Simulation summary

2H-SiC [P63mc], started as wurtzite
functional: GFN1-xTB (tight binding)
total energy with respect to the P63mc structure (form 1): 26.67 meV atom⁻¹